First-principles data

monoclinic HfO2(010) sandwiched between TiN(001) electrodes, N atom (bonded to 4 Ti at 1.95 to 2.12 Å; 2.2 Å from the defect's centre; in the electrode's outer plane) at a Ti vacancy (in the electrode's outer plane) in a stack; LAK ΔSCF on r²SCAN geometries (remark: atoms' shifts narrowly missed their lab check; one small model of the interface; the stack has a lower, rebuilt form); Fermi-level-referenced N 1s binding energy (calibrated with one measured line) 395.93 eV; N 1s core-level shift relative to the mean binding energy inside the defect-free electrode -1.04 eV
adlayer of WCp on W(110), 1.78 nm² of surface per periodic cell; rev-vdW-DF2; work function for an areal density of 2.8 adsorbates per nm² 3.69 eV; q_Bader per adsorbate (average, 2.8 nm⁻²) -0.10 e; work function for an areal density of 3.4 adsorbates per nm² 3.55 eV; q_Bader per adsorbate (average, 3.4 nm⁻²) -0.20 e; work function for an areal density of 3.9 adsorbates per nm² 3.50 eV; q_Bader per adsorbate (average, 3.9 nm⁻²) -0.33 e